Relaxed structures from a DFT study of these cases:
- a 2-atom Sb cluster on bare GaAs(110)
- a single Sb adatom on bare GaAs(110)
- a 3-atom Sb cluster on bare GaAs(110)
- a 4-atom Sb cluster on bare GaAs(110)
- a 5-atom Sb cluster on bare GaAs(110)
- a 6-atom Sb cluster on bare GaAs(110)

They can include metastable forms and reference structures, such as a clean host or a free molecule. Learned potentials proposed many of the starting structures, and made any amorphous part.

A slab (As30Ga30Sb, net moment 1 μB), relaxed in r2SCAN+rVV10 with the first 24 atoms held:
61
Lattice="11.9803 0 0 0 11.2952 0 0 0 27" pbc="T T F"
As 1.997 1.584 2
As 5.99 1.584 2
As 9.984 1.584 2
As 1.997 7.231 2
As 5.99 7.231 2
As 9.984 7.231 2
Ga 0 0.396 2.671
Ga 3.993 0.396 2.671
Ga 7.987 0.396 2.671
Ga 0 6.044 2.671
Ga 3.993 6.044 2.671
Ga 7.987 6.044 2.671
Ga 1.997 2.787 4.159
Ga 5.99 2.787 4.159
Ga 9.984 2.787 4.159
As 0 4.21 4.238
As 3.993 4.21 4.238
As 7.987 4.21 4.238
Ga 1.997 8.434 4.159
Ga 5.99 8.434 4.159
Ga 9.984 8.434 4.159
As 0 9.858 4.238
As 3.993 9.858 4.238
As 7.987 9.858 4.238
Ga 0 0.014 6.238
Ga 3.973 0.032 6.211
Ga 8.008 0.033 6.211
As 5.99 1.443 6.224
Ga 3.964 5.623 6.241
Ga 8.017 5.623 6.241
As 5.99 7.012 6.175
As 1.979 7.063 6.234
As 10.001 7.063 6.234
As 1.991 1.464 6.255
As 9.99 1.464 6.255
Ga 0 5.592 6.272
Ga 5.99 8.505 8.084
As 0 9.876 8.23
As 3.992 9.898 8.162
As 7.988 9.899 8.162
Ga 5.99 2.762 8.308
As 0 4.153 8.299
As 3.995 4.219 8.271
As 7.985 4.219 8.272
Ga 2.007 8.472 8.261
Ga 9.973 8.472 8.261
Ga 2.022 2.713 8.42
Ga 9.958 2.714 8.42
Ga 0 6.05 9.788
Ga 3.873 6.091 9.798
Ga 8.107 6.091 9.799
Ga 0 0.358 9.886
Ga 4.106 0.115 10.08
Ga 7.874 0.117 10.08
As 5.99 7.279 10.265
As 2.061 1.443 10.544
As 9.919 1.444 10.544
As 5.99 1.647 10.462
As 1.949 7.322 10.475
As 10.031 7.322 10.475
Sb 5.99 9.748 11.485

A slab (As30Ga30Sb, net moment 1 μB), relaxed in PBEsol with the first 24 atoms held:
61
Lattice="11.9803 0 0 0 11.2952 0 0 0 27" pbc="T T F"
As 1.997 1.584 2
As 5.99 1.584 2
As 9.984 1.584 2
As 1.997 7.231 2
As 5.99 7.231 2
As 9.984 7.231 2
Ga 0 0.396 2.671
Ga 3.993 0.396 2.671
Ga 7.987 0.396 2.671
Ga 0 6.044 2.671
Ga 3.993 6.044 2.671
Ga 7.987 6.044 2.671
Ga 1.997 2.787 4.159
Ga 5.99 2.787 4.159
Ga 9.984 2.787 4.159
As 0 4.21 4.238
As 3.993 4.21 4.238
As 7.987 4.21 4.238
Ga 1.997 8.434 4.159
Ga 5.99 8.434 4.159
Ga 9.984 8.434 4.159
As 0 9.858 4.238
As 3.993 9.858 4.238
As 7.987 9.858 4.238
Ga 0 0.018 6.241
Ga 3.97 0.035 6.211
Ga 8.01 0.035 6.211
As 5.99 1.445 6.227
Ga 3.964 5.625 6.245
Ga 8.016 5.625 6.245
As 5.99 7.016 6.18
As 1.979 7.068 6.238
As 10.002 7.068 6.238
As 1.99 1.472 6.261
As 9.99 1.472 6.261
Ga 0 5.595 6.275
Ga 5.99 8.499 8.108
As 0 9.88 8.236
As 3.993 9.902 8.167
As 7.987 9.902 8.167
Ga 5.99 2.754 8.321
As 0 4.152 8.303
As 3.997 4.22 8.279
As 7.983 4.22 8.279
Ga 2.007 8.47 8.271
Ga 9.973 8.47 8.271
Ga 2.023 2.713 8.433
Ga 9.957 2.713 8.433
Ga 0 6.063 9.779
Ga 3.874 6.11 9.795
Ga 8.106 6.11 9.795
Ga 0 0.372 9.886
Ga 4.104 0.121 10.083
Ga 7.877 0.121 10.083
As 5.99 7.298 10.3
As 5.99 1.658 10.492
As 1.945 7.338 10.492
As 10.035 7.338 10.492
As 2.064 1.454 10.565
As 9.916 1.455 10.565
Sb 5.991 9.803 11.461

A slab (As30Ga30Sb, net moment 1 μB), relaxed in rev-vdW-DF2 with the first 24 atoms held:
61
Lattice="11.9803 0 0 0 11.2952 0 0 0 27" pbc="T T F"
As 1.997 1.584 2
As 5.99 1.584 2
As 9.984 1.584 2
As 1.997 7.231 2
As 5.99 7.231 2
As 9.984 7.231 2
Ga 0 0.396 2.671
Ga 3.993 0.396 2.671
Ga 7.987 0.396 2.671
Ga 0 6.044 2.671
Ga 3.993 6.044 2.671
Ga 7.987 6.044 2.671
Ga 1.997 2.787 4.159
Ga 5.99 2.787 4.159
Ga 9.984 2.787 4.159
As 0 4.21 4.238
As 3.993 4.21 4.238
As 7.987 4.21 4.238
Ga 1.997 8.434 4.159
Ga 5.99 8.434 4.159
Ga 9.984 8.434 4.159
As 0 9.858 4.238
As 3.993 9.858 4.238
As 7.987 9.858 4.238
As 5.99 7.023 6.217
Ga 0 0.005 6.28
Ga 3.97 0.02 6.255
Ga 8.01 0.02 6.255
As 5.99 1.45 6.265
As 1.989 1.477 6.301
As 9.991 1.477 6.301
Ga 0 5.585 6.313
Ga 3.962 5.615 6.281
Ga 8.019 5.615 6.281
As 1.978 7.077 6.28
As 10.003 7.077 6.28
Ga 5.99 8.49 8.178
As 3.994 4.22 8.344
As 7.986 4.22 8.344
As 0 9.885 8.311
As 3.994 9.913 8.255
As 7.986 9.914 8.255
Ga 5.99 2.737 8.402
As 0 4.157 8.374
Ga 2.01 8.457 8.358
Ga 9.969 8.457 8.358
Ga 2.022 2.693 8.518
Ga 9.959 2.693 8.518
Ga 0 6.042 9.926
Ga 3.863 6.077 9.936
Ga 8.117 6.077 9.936
Ga 0 0.35 10.031
Ga 4.111 0.105 10.231
Ga 7.869 0.106 10.231
As 5.99 7.289 10.401
As 5.99 1.689 10.618
As 1.945 7.351 10.632
As 10.035 7.351 10.632
As 2.067 1.468 10.703
As 9.914 1.468 10.703
Sb 5.99 9.751 11.658

A slab (As30Ga30Sb2), relaxed in r2SCAN+rVV10 with the first 24 atoms held:
62
Lattice="11.9803 0 0 0 11.2952 0 0 0 27" pbc="T T F"
As 1.997 1.584 2
As 5.99 1.584 2
As 9.984 1.584 2
As 1.997 7.231 2
As 5.99 7.231 2
As 9.984 7.231 2
Ga 0 0.396 2.671
Ga 3.993 0.396 2.671
Ga 7.987 0.396 2.671
Ga 0 6.044 2.671
Ga 3.993 6.044 2.671
Ga 7.987 6.044 2.671
Ga 1.997 2.787 4.159
Ga 5.99 2.787 4.159
Ga 9.984 2.787 4.159
As 0 4.21 4.238
As 3.993 4.21 4.238
As 7.987 4.21 4.238
Ga 1.997 8.434 4.159
Ga 5.99 8.434 4.159
Ga 9.984 8.434 4.159
As 0 9.858 4.238
As 3.993 9.858 4.238
As 7.987 9.858 4.238
Ga 0.008 0.003 6.24
Ga 3.983 0.017 6.215
Ga 8.01 0.033 6.21
As 5.982 1.435 6.233
As 10.002 1.449 6.243
As 2 1.458 6.238
Ga 3.98 5.643 6.231
As 5.998 7.034 6.193
As 1.984 7.069 6.236
As 9.978 7.064 6.234
Ga 7.998 5.595 6.261
Ga 11.962 5.62 6.251
Ga 6.047 8.512 8.126
As 0.021 9.873 8.241
As 4.027 9.892 8.184
As 8.015 9.915 8.16
Ga 1.972 2.808 8.325
As 7.949 4.112 8.266
As 11.928 4.186 8.256
As 3.979 4.266 8.272
Ga 2.027 8.471 8.27
Ga 9.98 8.466 8.266
Ga 5.877 2.711 8.351
Ga 9.951 2.663 8.417
Ga 0.035 6.048 9.781
Ga 8.148 5.978 9.761
Ga 3.927 6.118 9.843
Ga 0.026 0.399 9.854
Ga 3.929 0.183 10.003
Ga 7.964 11.23 10.215
As 6.117 7.239 10.256
As 2.024 1.618 10.446
As 9.951 1.416 10.549
As 1.977 7.329 10.49
As 10.035 7.268 10.457
As 6.198 1.653 10.563
Sb 7.083 9.209 11.941
Sb 5.058 11.113 12.299

A slab (As30Ga30Sb2), relaxed in r2SCAN+rVV10 with the first 24 atoms held:
62
Lattice="11.9803 0 0 0 11.2952 0 0 0 27" pbc="T T F"
As 1.997 1.584 2
As 5.99 1.584 2
As 9.984 1.584 2
As 1.997 7.231 2
As 5.99 7.231 2
As 9.984 7.231 2
Ga 0 0.396 2.671
Ga 3.993 0.396 2.671
Ga 7.987 0.396 2.671
Ga 0 6.044 2.671
Ga 3.993 6.044 2.671
Ga 7.987 6.044 2.671
Ga 1.997 2.787 4.159
Ga 5.99 2.787 4.159
Ga 9.984 2.787 4.159
As 0 4.21 4.238
As 3.993 4.21 4.238
As 7.987 4.21 4.238
Ga 1.997 8.434 4.159
Ga 5.99 8.434 4.159
Ga 9.984 8.434 4.159
As 0 9.858 4.238
As 3.993 9.858 4.238
As 7.987 9.858 4.238
Ga 0.001 0.017 6.213
Ga 3.995 -0.001 6.234
Ga 7.988 -0.001 6.235
As 2.003 1.438 6.232
As 5.991 1.437 6.236
As 9.98 1.438 6.233
Ga 0.001 5.634 6.238
Ga 3.996 5.639 6.236
Ga 7.988 5.639 6.236
As 1.999 7.069 6.227
As 5.991 7.077 6.234
As 9.985 7.07 6.228
As 0.001 4.185 8.23
As 3.984 4.209 8.237
As 7.998 4.207 8.237
As 0.001 9.889 8.176
As 3.99 9.864 8.233
As 7.992 9.863 8.233
Ga 1.997 2.753 8.332
Ga 5.991 2.792 8.313
Ga 9.986 2.751 8.334
Ga 5.99 8.449 8.294
Ga 1.979 8.455 8.271
Ga 10.003 8.454 8.271
Ga 3.989 0.402 9.811
Ga 7.991 0.4 9.812
Ga 11.978 6.025 9.776
Ga 4.014 6.059 9.788
Ga 7.965 6.056 9.787
Ga 0.001 0.222 9.976
As 1.98 7.236 10.435
As 9.997 7.237 10.436
As 1.989 1.561 10.486
As 5.991 1.587 10.467
As 9.992 1.559 10.487
As 5.99 7.264 10.472
Sb 0.014 9.599 12.045
Sb 0.029 9.641 14.544

A slab (As30Ga30Sb2, net moment 2 μB), relaxed in r2SCAN+rVV10 with the first 24 atoms held:
62
Lattice="11.9803 0 0 0 11.2952 0 0 0 27" pbc="T T F"
As 1.997 1.584 2
As 5.99 1.584 2
As 9.984 1.584 2
As 1.997 7.231 2
As 5.99 7.231 2
As 9.984 7.231 2
Ga 0 0.396 2.671
Ga 3.993 0.396 2.671
Ga 7.987 0.396 2.671
Ga 0 6.044 2.671
Ga 3.993 6.044 2.671
Ga 7.987 6.044 2.671
Ga 1.997 2.787 4.159
Ga 5.99 2.787 4.159
Ga 9.984 2.787 4.159
As 0 4.21 4.238
As 3.993 4.21 4.238
As 7.987 4.21 4.238
Ga 1.997 8.434 4.159
Ga 5.99 8.434 4.159
Ga 9.984 8.434 4.159
As 0 9.858 4.238
As 3.993 9.858 4.238
As 7.987 9.858 4.238
As 1.999 1.362 6.167
As 6.011 1.425 6.238
As 9.967 1.424 6.236
Ga 4.004 5.672 6.222
Ga 7.986 5.653 6.24
Ga 11.968 5.675 6.215
As 1.997 7.098 6.23
Ga 4.032 11.279 6.232
Ga 11.946 11.277 6.233
As 5.994 7.102 6.252
As 9.977 7.1 6.25
Ga 7.99 11.246 6.269
Ga 1.991 2.837 8.082
As 0.008 4.247 8.172
As 3.983 4.244 8.19
As 7.988 4.226 8.239
As 4.002 9.867 8.246
As 11.967 9.857 8.244
Ga 5.979 2.824 8.277
Ga 9.998 2.824 8.272
Ga 1.997 8.433 8.316
As 7.994 9.803 8.292
Ga 10.007 8.345 8.411
Ga 5.975 8.368 8.402
Ga 4.133 0.413 9.795
Ga 7.983 0.395 9.793
Ga 11.822 0.399 9.792
Ga 7.999 6.013 9.883
Ga 3.885 5.849 10.035
Ga 0.14 5.771 10.081
As 1.98 1.541 10.228
As 6.034 1.664 10.489
As 9.932 1.665 10.486
As 5.948 7.119 10.536
As 10.059 7.09 10.542
As 1.995 7.321 10.45
Sb 1.967 3.947 11.491
Sb 1.646 3.021 14.067

A slab (As30Ga30Sb2), relaxed in PBEsol with the first 24 atoms held:
62
Lattice="11.9803 0 0 0 11.2952 0 0 0 27" pbc="T T F"
As 1.997 1.584 2
As 5.99 1.584 2
As 9.984 1.584 2
As 1.997 7.231 2
As 5.99 7.231 2
As 9.984 7.231 2
Ga 0 0.396 2.671
Ga 3.993 0.396 2.671
Ga 7.987 0.396 2.671
Ga 0 6.044 2.671
Ga 3.993 6.044 2.671
Ga 7.987 6.044 2.671
Ga 1.997 2.787 4.159
Ga 5.99 2.787 4.159
Ga 9.984 2.787 4.159
As 0 4.21 4.238
As 3.993 4.21 4.238
As 7.987 4.21 4.238
Ga 1.997 8.434 4.159
Ga 5.99 8.434 4.159
Ga 9.984 8.434 4.159
As 0 9.858 4.238
As 3.993 9.858 4.238
As 7.987 9.858 4.238
Ga 0.008 0.006 6.243
Ga 3.982 0.02 6.217
Ga 8.01 0.037 6.211
As 5.982 1.439 6.236
As 1.999 1.464 6.245
As 10.002 1.456 6.249
Ga 3.977 5.648 6.233
As 5.998 7.036 6.196
As 1.981 7.076 6.241
As 9.976 7.069 6.239
Ga 7.997 5.595 6.267
Ga 11.961 5.625 6.254
Ga 6.048 8.505 8.139
As 0.019 9.877 8.248
As 4.03 9.892 8.188
As 8.015 9.918 8.166
Ga 1.97 2.807 8.337
As 7.946 4.105 8.272
As 11.926 4.189 8.261
As 3.977 4.268 8.275
Ga 2.026 8.47 8.28
Ga 9.979 8.464 8.278
Ga 5.87 2.705 8.363
Ga 9.953 2.659 8.43
Ga 0.034 0.415 9.85
Ga 8.15 5.986 9.757
Ga 0.025 6.066 9.775
Ga 3.916 6.136 9.835
Ga 3.948 0.203 9.994
Ga 7.974 11.237 10.218
As 6.115 7.239 10.275
As 2.036 1.627 10.468
As 1.966 7.346 10.509
As 10.025 7.289 10.48
As 9.957 1.428 10.571
As 6.217 1.668 10.585
Sb 7.111 9.206 11.933
Sb 5.089 11.11 12.292

A slab (As30Ga30Sb2), relaxed in rev-vdW-DF2 with the first 24 atoms held:
62
Lattice="11.9803 0 0 0 11.2952 0 0 0 27" pbc="T T F"
As 1.997 1.584 2
As 5.99 1.584 2
As 9.984 1.584 2
As 1.997 7.231 2
As 5.99 7.231 2
As 9.984 7.231 2
Ga 0 0.396 2.671
Ga 3.993 0.396 2.671
Ga 7.987 0.396 2.671
Ga 0 6.044 2.671
Ga 3.993 6.044 2.671
Ga 7.987 6.044 2.671
Ga 1.997 2.787 4.159
Ga 5.99 2.787 4.159
Ga 9.984 2.787 4.159
As 0 4.21 4.238
As 3.993 4.21 4.238
As 7.987 4.21 4.238
Ga 1.997 8.434 4.159
Ga 5.99 8.434 4.159
Ga 9.984 8.434 4.159
As 0 9.858 4.238
As 3.993 9.858 4.238
As 7.987 9.858 4.238
As 6.002 7.046 6.238
Ga 3.982 0.005 6.256
Ga 8.008 0.02 6.255
As 5.981 1.444 6.275
As 1.998 1.468 6.282
As 10.002 1.459 6.289
Ga 3.98 5.64 6.27
Ga 7.997 5.581 6.308
Ga 11.959 5.62 6.289
As 1.983 7.085 6.282
As 9.972 7.079 6.283
Ga 0.007 11.287 6.283
Ga 6.055 8.492 8.228
As 7.941 4.093 8.339
As 11.921 4.197 8.323
As 3.982 4.271 8.341
As 0.018 9.885 8.328
As 4.033 9.9 8.269
As 8.013 9.94 8.265
Ga 1.968 2.8 8.411
Ga 2.027 8.457 8.37
Ga 9.973 8.453 8.368
Ga 9.956 2.64 8.514
Ga 5.863 2.67 8.457
Ga 8.158 5.945 9.895
Ga 0.03 6.04 9.915
Ga 0.04 0.4 9.998
Ga 3.908 6.101 9.984
Ga 3.937 0.194 10.124
As 6.119 7.226 10.399
Ga 7.967 11.24 10.367
As 2.039 1.666 10.593
As 10.028 7.29 10.615
As 1.966 7.359 10.65
As 9.959 1.452 10.712
As 6.214 1.71 10.751
Sb 7.122 9.192 12.092
Sb 5.059 11.097 12.448

A slab (As30Ga30Sb2), relaxed in PBEsol with the first 24 atoms held:
62
Lattice="11.9803 0 0 0 11.2952 0 0 0 27" pbc="T T F"
As 1.997 1.584 2
As 5.99 1.584 2
As 9.984 1.584 2
As 1.997 7.231 2
As 5.99 7.231 2
As 9.984 7.231 2
Ga 0 0.396 2.671
Ga 3.993 0.396 2.671
Ga 7.987 0.396 2.671
Ga 0 6.044 2.671
Ga 3.993 6.044 2.671
Ga 7.987 6.044 2.671
Ga 1.997 2.787 4.159
Ga 5.99 2.787 4.159
Ga 9.984 2.787 4.159
As 0 4.21 4.238
As 3.993 4.21 4.238
As 7.987 4.21 4.238
Ga 1.997 8.434 4.159
Ga 5.99 8.434 4.159
Ga 9.984 8.434 4.159
As 0 9.858 4.238
As 3.993 9.858 4.238
As 7.987 9.858 4.238
Ga 0 0.029 6.208
Ga 3.994 0.005 6.236
Ga 7.986 0.005 6.236
As 2.003 1.448 6.24
As 5.99 1.447 6.243
As 9.977 1.448 6.24
Ga 0 5.633 6.243
Ga 3.994 5.639 6.241
Ga 7.986 5.639 6.241
As 1.998 7.07 6.229
As 5.99 7.079 6.237
As 9.983 7.07 6.23
As 0 4.183 8.24
As 3.978 4.211 8.25
As 8.003 4.211 8.25
As 0 9.89 8.165
As 3.989 9.864 8.233
As 7.991 9.864 8.233
Ga 5.99 2.795 8.329
Ga 5.99 8.447 8.299
Ga 1.977 8.453 8.274
Ga 10.004 8.453 8.275
Ga 1.995 2.743 8.357
Ga 9.985 2.742 8.357
Ga 3.991 0.41 9.807
Ga 7.99 0.409 9.807
Ga -0.001 6.043 9.771
Ga 4.015 6.085 9.783
Ga 7.966 6.084 9.783
Ga 0 0.203 9.983
As 1.982 1.549 10.514
As 9.999 1.549 10.514
As 5.99 1.596 10.486
As 1.972 7.266 10.457
As 5.99 7.29 10.492
As 10.008 7.266 10.458
Sb 0.007 9.458 11.93
Sb 0.018 9.516 14.445

A slab (As30Ga30Sb2), relaxed in rev-vdW-DF2 with the first 24 atoms held:
62
Lattice="11.9803 0 0 0 11.2952 0 0 0 27" pbc="T T F"
As 1.997 1.584 2
As 5.99 1.584 2
As 9.984 1.584 2
As 1.997 7.231 2
As 5.99 7.231 2
As 9.984 7.231 2
Ga 0 0.396 2.671
Ga 3.993 0.396 2.671
Ga 7.987 0.396 2.671
Ga 0 6.044 2.671
Ga 3.993 6.044 2.671
Ga 7.987 6.044 2.671
Ga 1.997 2.787 4.159
Ga 5.99 2.787 4.159
Ga 9.984 2.787 4.159
As 0 4.21 4.238
As 3.993 4.21 4.238
As 7.987 4.21 4.238
Ga 1.997 8.434 4.159
Ga 5.99 8.434 4.159
Ga 9.984 8.434 4.159
As 0 9.858 4.238
As 3.993 9.858 4.238
As 7.987 9.858 4.238
Ga 0 0.008 6.256
As 2.002 1.45 6.279
As 5.99 1.447 6.28
As 9.978 1.45 6.279
Ga 0 5.627 6.278
Ga 3.995 5.633 6.276
Ga 7.985 5.633 6.276
As 1.997 7.082 6.273
As 5.99 7.091 6.28
As 9.983 7.083 6.273
Ga 3.993 11.285 6.276
Ga 7.987 11.285 6.276
As 0 4.19 8.303
As 3.984 4.215 8.31
As 7.997 4.215 8.31
As 0 9.896 8.263
As 3.987 9.871 8.313
As 7.993 9.871 8.313
Ga 1.998 2.735 8.43
Ga 9.983 2.734 8.431
Ga 5.99 2.773 8.408
Ga 1.977 8.433 8.371
Ga 5.99 8.432 8.392
Ga 10.004 8.433 8.373
Ga -0.001 6.012 9.916
Ga 4.02 6.049 9.926
Ga 7.961 6.049 9.926
Ga 3.99 0.395 9.953
Ga 7.99 0.395 9.953
Ga 0 0.229 10.1
As 1.987 1.59 10.643
As 5.99 1.618 10.626
As 9.994 1.589 10.644
As 1.981 7.257 10.596
As 5.99 7.296 10.633
As 9.998 7.257 10.597
Sb 0.009 9.568 12.172
Sb 0.021 9.642 14.701

A slab (As30Ga30Sb3, net moment 1 μB), relaxed in r2SCAN+rVV10 with the first 24 atoms held:
63
Lattice="11.9803 0 0 0 11.2952 0 0 0 27" pbc="T T F"
As 1.997 1.584 2
As 5.99 1.584 2
As 9.984 1.584 2
As 1.997 7.231 2
As 5.99 7.231 2
As 9.984 7.231 2
Ga 0 0.396 2.671
Ga 3.993 0.396 2.671
Ga 7.987 0.396 2.671
Ga 0 6.044 2.671
Ga 3.993 6.044 2.671
Ga 7.987 6.044 2.671
Ga 1.997 2.787 4.159
Ga 5.99 2.787 4.159
Ga 9.984 2.787 4.159
As 0 4.21 4.238
As 3.993 4.21 4.238
As 7.987 4.21 4.238
Ga 1.997 8.434 4.159
Ga 5.99 8.434 4.159
Ga 9.984 8.434 4.159
As 0 9.858 4.238
As 3.993 9.858 4.238
As 7.987 9.858 4.238
As 1.993 1.376 6.186
As 6.016 1.413 6.215
As 9.947 1.399 6.222
Ga 8.002 5.65 6.245
Ga 4.012 5.688 6.21
Ga 11.972 5.658 6.247
As 1.996 7.106 6.243
As 6.012 7.095 6.243
As 9.994 7.107 6.249
Ga 4.026 11.291 6.221
Ga 11.95 11.287 6.233
Ga 7.971 11.23 6.261
Ga 2.009 2.861 8.107
As 4.011 4.217 8.12
Ga 5.991 2.804 8.24
Ga 9.977 2.789 8.244
As 7.987 4.227 8.247
As 11.951 4.197 8.191
As 4.055 9.869 8.233
Ga 2.011 8.556 8.263
As 7.963 9.811 8.288
As 11.97 9.925 8.287
Ga 5.966 8.305 8.416
Ga 9.986 8.398 8.377
Ga 4.181 0.399 9.777
Ga 8.019 0.4 9.792
Ga 11.904 0.49 9.849
Ga 7.929 6.034 9.893
As 1.951 6.932 10.044
Ga 3.927 5.45 10.207
Ga 11.839 5.623 10.17
As 2.12 1.605 10.259
As 6.066 1.671 10.472
As 9.952 1.693 10.499
As 5.835 7.041 10.546
As 9.966 7.183 10.489
Sb 3.009 3.541 11.981
Sb 0.483 4.711 12.604
Sb 1.531 7.367 12.593

A slab (As30Ga30Sb3, net moment 1 μB), relaxed in r2SCAN+rVV10 with the first 24 atoms held:
63
Lattice="11.9803 0 0 0 11.2952 0 0 0 27" pbc="T T F"
As 1.997 1.584 2
As 5.99 1.584 2
As 9.984 1.584 2
As 1.997 7.231 2
As 5.99 7.231 2
As 9.984 7.231 2
Ga 0 0.396 2.671
Ga 3.993 0.396 2.671
Ga 7.987 0.396 2.671
Ga 0 6.044 2.671
Ga 3.993 6.044 2.671
Ga 7.987 6.044 2.671
Ga 1.997 2.787 4.159
Ga 5.99 2.787 4.159
Ga 9.984 2.787 4.159
As 0 4.21 4.238
As 3.993 4.21 4.238
As 7.987 4.21 4.238
Ga 1.997 8.434 4.159
Ga 5.99 8.434 4.159
Ga 9.984 8.434 4.159
As 0 9.858 4.238
As 3.993 9.858 4.238
As 7.987 9.858 4.238
Ga 0.011 0.003 6.232
Ga 7.978 0.011 6.227
As 2.01 1.427 6.226
As 5.975 1.428 6.225
As 9.986 1.43 6.234
Ga 0.017 5.635 6.247
Ga 3.989 5.637 6.243
Ga 7.98 5.648 6.227
As 1.999 7.079 6.231
As 5.986 7.079 6.237
As 9.99 7.064 6.203
Ga 3.991 11.274 6.239
As 0.022 4.238 8.234
As 7.983 4.17 8.196
Ga 9.991 8.518 8.179
As 3.972 9.84 8.236
As 0.03 9.871 8.236
As 7.974 9.883 8.229
Ga 1.982 2.784 8.289
Ga 5.968 2.775 8.294
Ga 10.036 2.796 8.299
As 3.985 4.219 8.251
Ga 1.986 8.37 8.338
Ga 5.985 8.442 8.304
Ga 0.015 0.402 9.819
Ga 3.996 0.391 9.791
Ga 7.988 0.416 9.811
Ga 7.835 5.971 9.766
Ga 3.953 6.056 9.836
As 10.026 6.985 10.08
Ga 0.124 5.6 10.271
As 2.011 1.594 10.467
As 5.984 1.592 10.467
As 9.997 1.603 10.471
As 1.967 7.222 10.501
As 5.963 7.254 10.492
Sb 9.839 8.341 12.28
Sb 11.688 4.254 12.493
Sb 10.601 6.289 13.936

A slab (As30Ga30Sb3, net moment 1 μB), relaxed in r2SCAN+rVV10 with the first 24 atoms held:
63
Lattice="11.9803 0 0 0 11.2952 0 0 0 27" pbc="T T F"
As 1.997 1.584 2
As 5.99 1.584 2
As 9.984 1.584 2
As 1.997 7.231 2
As 5.99 7.231 2
As 9.984 7.231 2
Ga 0 0.396 2.671
Ga 3.993 0.396 2.671
Ga 7.987 0.396 2.671
Ga 0 6.044 2.671
Ga 3.993 6.044 2.671
Ga 7.987 6.044 2.671
Ga 1.997 2.787 4.159
Ga 5.99 2.787 4.159
Ga 9.984 2.787 4.159
As 0 4.21 4.238
As 3.993 4.21 4.238
As 7.987 4.21 4.238
Ga 1.997 8.434 4.159
Ga 5.99 8.434 4.159
Ga 9.984 8.434 4.159
As 0 9.858 4.238
As 3.993 9.858 4.238
As 7.987 9.858 4.238
Ga 11.964 -0.001 6.223
As 2.006 1.403 6.203
As 6 1.44 6.245
As 9.981 1.442 6.234
Ga 7.971 5.636 6.242
Ga -0.001 5.661 6.217
As 2.004 7.082 6.231
As 5.981 7.082 6.236
As 9.969 7.063 6.224
Ga 4.017 11.291 6.23
Ga 7.997 11.286 6.239
Ga 3.993 5.633 6.259
Ga 2.017 2.84 8.183
As 0.009 4.232 8.191
As 8.009 9.825 8.216
As 11.963 9.794 8.168
As 3.99 9.859 8.229
Ga 5.951 2.835 8.295
Ga 9.986 2.818 8.29
As 7.978 4.228 8.261
As 3.986 4.296 8.303
Ga 9.987 8.347 8.334
Ga 2.006 8.395 8.33
Ga 6 8.413 8.326
Ga 11.767 0.279 9.732
Ga 4.1 0.371 9.82
Ga 7.971 0.373 9.755
Ga 8.01 6.069 9.85
Ga 0.118 5.908 9.953
As 1.885 1.389 10.248
Ga 4.011 5.941 10.195
As 6.021 1.621 10.486
As 9.934 1.601 10.471
As 10.058 7.162 10.502
As 2.013 7.312 10.491
As 6.039 7.291 10.483
Sb 1.336 3.617 11.701
Sb 4.079 4.051 12.181
Sb 2.314 3.723 14.285

A slab (As30Ga30Sb3, net moment 1 μB), relaxed in PBEsol with the first 24 atoms held:
63
Lattice="11.9803 0 0 0 11.2952 0 0 0 27" pbc="T T F"
As 1.997 1.584 2
As 5.99 1.584 2
As 9.984 1.584 2
As 1.997 7.231 2
As 5.99 7.231 2
As 9.984 7.231 2
Ga 0 0.396 2.671
Ga 3.993 0.396 2.671
Ga 7.987 0.396 2.671
Ga 0 6.044 2.671
Ga 3.993 6.044 2.671
Ga 7.987 6.044 2.671
Ga 1.997 2.787 4.159
Ga 5.99 2.787 4.159
Ga 9.984 2.787 4.159
As 0 4.21 4.238
As 3.993 4.21 4.238
As 7.987 4.21 4.238
Ga 1.997 8.434 4.159
Ga 5.99 8.434 4.159
Ga 9.984 8.434 4.159
As 0 9.858 4.238
As 3.993 9.858 4.238
As 7.987 9.858 4.238
Ga 4.027 0 6.223
As 1.992 1.377 6.187
As 6.015 1.421 6.22
As 9.943 1.404 6.224
Ga 4.011 5.691 6.213
Ga 8.001 5.652 6.249
Ga 11.97 5.661 6.25
As 1.993 7.109 6.249
As 6.011 7.101 6.248
Ga 11.947 11.291 6.235
As 9.992 7.113 6.255
Ga 7.968 11.234 6.264
Ga 2.009 2.852 8.119
As 4.008 4.221 8.129
As 11.95 4.194 8.195
As 4.06 9.866 8.233
Ga 5.99 2.803 8.253
Ga 9.973 2.784 8.255
As 7.986 4.233 8.258
Ga 2.013 8.554 8.275
As 7.964 9.812 8.292
As 11.969 9.926 8.29
Ga 5.971 8.299 8.429
Ga 9.985 8.395 8.391
Ga 4.192 0.41 9.766
Ga 8.016 0.414 9.791
Ga 11.898 0.502 9.845
Ga 7.931 6.053 9.891
As 1.95 6.924 10.054
Ga 3.936 5.452 10.22
Ga 11.835 5.618 10.176
As 2.124 1.601 10.273
As 6.066 1.692 10.495
As 9.948 1.708 10.517
As 9.975 7.194 10.514
As 5.834 7.053 10.568
Sb 3.011 3.539 11.98
Sb 0.485 4.695 12.614
Sb 1.496 7.35 12.594
